zinc telluride, C at the Zn position, uncharged by r²SCAN => off-centre shift of carbon relative to the lattice site 0.00 Å